Simulation summary

## BaAs2Te2Se6 [P-1], (110) surface, 8.6 Å film
HSE06 results
CBM depth below vacuum: 3.55 eV

## Zr4RhGa(1 0 0) [I422, #97], 16.6 Å film
OFR2 results
workfunction: 3.32 eV

## VCr5 [Cmmm, #65]
HSE06 results
density of states N(E) averaged over approximately EF ± 0.2 eV: 0.406 states/eV per atom

## CaNbB4 [P6/mmm, #191]
r²SCAN+D3(BJ) results
formation energy per atom: -0.62 eV atom⁻¹

## D022 tantalum trialuminide, vanadium dopant on a tantalum site, 1 in 9
r2SCAN results
density of states N(E) averaged over approximately EF ± 0.4 eV: 0.172 states/eV per atom

## La2MnNiO6 [P21/c], (010) surface, 10.8 Å film
HSEsol results
largest local magnetic moment (spin contribution): 2.802 μB

## GeSiCSn(0 1 0) [Pmm2, #25], 5.6 Å film
BEEF-vdW results
density of states N(E) averaged over approximately EF ± 0.2 eV: 0.480 states/eV per atom

## CaPdSeO6 [P312, #149], neutral hydrogen at an interstitial site (H_i), 27-atom cell
AM05 results
theoretical HOMO-LUMO gap: 0.352 eV

## ordered GeSb2Se0.5Te3.5 [Pm, #6], neutral antimony-on-germanium antisite defect (Sb_Ge) (site 1 of 2), 28-atom cell
HSE06 results
theoretical largest gap near EF: 0.241 eV
theoretical HOMO-LUMO gap: 0.000 eV

## Sc4Au3Ge [R-3m, #166], neutral vacant scandium site (Va_Sc) (14-fold site), 32-atom cell, from the pure elements
HSE06 results
remark: doubtful: it includes the strain energy of another functional's geometry
defect formation energy: 1.85 eV

## BiSbSTeSe [Cm, #8]
SCAN results
remark: doubtful: it includes the strain energy of another functional's geometry
alloy formation enthalpy from the Cm parent compounds BiSbSTe2 and BiSbSSe2: 8.025 meV atom⁻¹

## ZrCd3(1 1 1) [Pm-3m, #221], 7.5 Å film
r2SCAN results
surface energy: 1.22 J m-2

## D022 vanadium trialuminide, lithium dopant on a vanadium site (Li_V), 1 in 9
HSE06 results
density of states N(E) averaged over approximately EF ± 0.4 eV: 0.159 states/eV per atom

## Sc3Cu2Zn [P-3m1, #164], neutral oxygen at an interstitial site (O_i), 36-atom cell
HISS results
density of states N(E) averaged over approximately EF ± 0.4 eV: 0.472 states/eV per atom

## La2ZnPtO6(11-20) [R-3, #148], 11.4 Å film
PBEsol results
valence band maximum below the vacuum level: 5.49 eV

## Y6In2N(1 1 1) [Fm-3m, #225], 11.1 Å film
HSE06 results
density of states N(E) averaged over approximately EF ± 0.2 eV: 0.841 states/eV per atom

## stannite Cu2ZnGeSe4 [I-42m], P substituting for Se, 1 in 16
r²SCAN+D3(BJ)+SOC results
remark: doubtful: it includes the strain energy of another functional's geometry
substitution energy: 0.72 eV

## Ta5S8 [C2/m], sheet, 1 layer
r²SCAN+D3(BJ) results
workfunction: 5.86 eV

## LiH2SeI [Pmma, #51], antimony dopant on a selenium site (Sb_Se), 1 in 8
HSE06 results
remark: doubtful: it includes the strain energy of another functional's geometry
substitution energy: 1.96 eV

## Rb3PtO4 [I4/mmm, #139], neutral vacant oxygen site (Va_O), 32-atom cell
r²SCAN+rVV10 results
density of states N(E) averaged over approximately EF ± 0.4 eV: 0.752 states/eV per atom

## Nb2V2CN3 [P3m1, #156], neutral vacant carbon site (Va_C), 32-atom cell
r2SCAN results
mean radial displacement of the defect's first coordination shell (positive outward): 0.031 Å
maximum change in position of a host atom: 0.108 Å

## Rb2PdH4(1 0 0) [I4/mmm, #139], 12.0 Å film
PET-OMAD-S (machine-learned potential) results
surface energy: 0.22 J m-2

## CaNi2Cu4 [I4/mmm], (101) surface, 3.8 Å film
vdW-DF-cx results
workfunction: 4.74 eV

## La4AsPSe2 [C2, #5]
HISS results
remark: doubtful: it includes the strain energy of another functional's geometry
alloy formation enthalpy from the C2/c parent compounds La2AsSe and La2PSe: 1.917 meV atom⁻¹